Calculated properties

Q: What does r2SCAN give for Mg2LaPd in Cmcm?
A: The DOS within ~0.4 eV of E_F is 0.548 states/eV per atom, the Voigt–Reuss–Hill shear modulus is 24.99 GPa, the polycrystalline Young's modulus (Hill) is 65.31 GPa, the ν (Hill average) is 0.307, the longitudinal acoustic velocity (polycrystalline average) is 4.180 km s⁻¹ and the polycrystalline transverse sound velocity is 2.207 km s⁻¹.

Task: estimate the PBEsol result for Hg substituting for In (site 1 of 2) in Pd12In3Sn in P4/mmm (1 in 6).
Answer: DOS within ~0.4 eV of E_F 0.757 states/eV per atom

Q: What does rev-vdW-DF2 give for a S_{Se} center (next to 2 Nb and 1 Rh) in RhNbSe2Te2 in Pm, monoclinic (1 out of 8)?
A: The DOS within ~0.4 eV of E_F is 0.298 states/eV per atom.

Task: estimate the HSE06 result for a Cl_{Te} center in Zr6RuTe2 in P31m, trigonal (1 out of 6).
Answer: DOS within ~0.4 eV of E_F 0.565 states/eV per atom

Q: What does PBEsol give for CoPd3Zr2Si4 in C222, orthorhombic?
A: The DOS within ~0.4 eV of E_F is 0.541 states/eV per atom, the degree of spin polarisation around E_F is 2.40 %, the Voigt–Reuss–Hill shear modulus is 74.67 GPa, the polycrystalline Young's modulus (Hill) is 196.6 GPa, the highest zone-center phonon frequency of the computed cell is 524.5 cm⁻¹ and the largest local magnetic moment (spin contribution) is 0.642 μB.

Q: What does SOGGA11 give for L12 PtCu3?
A: The DOS within ~0.4 eV of E_F is 0.532 states/eV per atom.

Task: estimate the HSE06 result for a V_{Mg}[0] center (site 1 of 2) in Mg2Y3 in P4/mmm, tetragonal (40-atom host supercell).
Answer: DOS within ~0.4 eV of E_F 0.997 states/eV per atom

Q: What does HSE06 give for a Zn_{Al} center (site 6 of 10) in Ag3Al5 in P3m1, trigonal (doped with 10% zinc)?
A: The DOS within ~0.4 eV of E_F is 0.280 states/eV per atom.

Task: estimate the r²SCAN+SOC result for PdNiGe in P4/nmm, tetragonal.
Answer: DOS within ~0.4 eV of E_F 0.208 states/eV per atom

Q: What does rSCAN give for SrY2Sn9 in P4/mmm, tetragonal?
A: The DOS within ~0.4 eV of E_F is 0.452 states/eV per atom.

Q: What does r2SCAN give for a neutral Hf vacancy (next to 3 Se and 3 Te) in a sheet of Hf2TiSe4Te2 (27-atom cell)?
A: The DOS within ~0.4 eV of E_F is 0.190 states/eV per atom.

Q: What does PBEsol give for Nb6AlSn in Pm-3, cubic?
A: The DOS within ~0.4 eV of E_F is 1.171 states/eV per atom.

Q: What does r²SCAN+SOC give for In substituting for Hf in Hf2Ge in I4/mcm (1 in 16)?
A: The DOS within ~0.4 eV of E_F is 0.452 states/eV per atom.

Task: estimate the HSE12s result for WC-type MoN in P-6m2, hexagonal.
Answer: DOS within ~0.4 eV of E_F 0.449 states/eV per atom

Task: estimate the WC result for Ti2CO in P4/mmm, tetragonal.
Answer: DOS within ~0.4 eV of E_F 0.457 states/eV per atom

Task: estimate the HSE06 result for a neutral Hf vacancy in Hf2TiGe2 in P4/mbm (30-atom cell).
Answer: DOS within ~0.4 eV of E_F 0.566 states/eV per atom

Q: What does BEEF-vdW give for a V_{Cu}[0] center in Ti2WCu in P4/mmm, tetragonal (32-atom host supercell)?
A: The DOS within ~0.4 eV of E_F is 1.014 states/eV per atom.

Task: estimate the v2-sregTM result for an In_{Mg} center (10-fold site) in SrMg5Zn2 in Immm, orthorhombic (1 out of 15).
Answer: DOS within ~0.4 eV of E_F 0.466 states/eV per atom

Q: What does r2SCAN give for Mo substituting for Cr (8-fold site) in Cr5Ge3C in P63/mcm (1 in 20) (remark: doubtful)?
A: The DOS within ~0.4 eV of E_F is 0.631 states/eV per atom, the degree of spin polarisation around E_F is 41.71 %, the total spin moment m_s of the cell is 36.11 μB and the largest local magnetic moment (spin contribution) is 2.851 μB.

Task: estimate the HSEsol result for a V_{La}[0] center in LaAg2O4 in I4_1/a, tetragonal (28-atom host supercell).
Answer: DOS within ~0.4 eV of E_F 0.246 states/eV per atom

Q: What does HSE06 give for FeIrMnAl in F-43m, cubic?
A: The DOS within ~0.4 eV of E_F is 0.514 states/eV per atom, the degree of spin polarisation around E_F is -37.37 % and the largest local magnetic moment (spin contribution) is 4.143 μB.

Q: What does r2SCAN give for Li3Au8 in C2/m, monoclinic?
A: The DOS within ~0.4 eV of E_F is 0.245 states/eV per atom.

Task: estimate the r2SCAN result for Fe7GaAl4 in P-3m1.
Answer: DOS within ~0.4 eV of E_F 0.597 states/eV per atom, degree of spin polarisation around E_F -39.02 % and largest local magnetic moment (spin contribution) 2.511 μB

Q: What does HSE06 give for Ba2AgIn7 in C222, orthorhombic?
A: The DOS within ~0.4 eV of E_F is 0.323 states/eV per atom.

Task: estimate the MS-PBEl result for a V_{Au}[0] center (site 2 of 2) in PdAu6Sn in P-6m2, hexagonal (24-atom host supercell).
Answer: DOS within ~0.4 eV of E_F 0.353 states/eV per atom

Q: What does rVV10 give for TiClI2 in Ama2, orthorhombic?
A: The DOS within ~0.4 eV of E_F is 0.934 states/eV per atom, the degree of spin polarisation around E_F is 24.41 % and the largest local magnetic moment (spin contribution) is 0.147 μB.

Q: What does LDA give for a V_{Ag}[0] center (site 2 of 7) in Ag14GaSn in Amm2, orthorhombic (32-atom host supercell)?
A: The DOS within ~0.4 eV of E_F is 0.303 states/eV per atom.

Task: estimate the r2SCAN result for Re substituting for Zr (12-fold site) in Zr5Te4 in I4/m (1 in 15).
Answer: DOS within ~0.4 eV of E_F 0.576 states/eV per atom

Task: estimate the PBEsol result for a Cr_{Mo} center in Ba2NbMoO6 in Fm-3m, cubic (1 out of 4).
Answer: DOS within ~0.4 eV of E_F 0.321 states/eV per atom, degree of spin polarisation around E_F 23.88 %, total spin moment m_s of the cell 6.375 μB and largest local magnetic moment (spin contribution) 2.281 μB

Task: estimate the LDA result for a H_{N} center in Zr3GaN in Cmcm, orthorhombic (1 out of 6).
Answer: DOS within ~0.4 eV of E_F 0.687 states/eV per atom

Task: estimate the HSE03 result for In5Sn2 in C2/m, monoclinic.
Answer: DOS within ~0.4 eV of E_F 0.453 states/eV per atom

Task: estimate the HSE12 result for Au substituting for Ag in Nb6PtAg in Pm-3 (1 in 4).
Answer: DOS within ~0.4 eV of E_F 0.774 states/eV per atom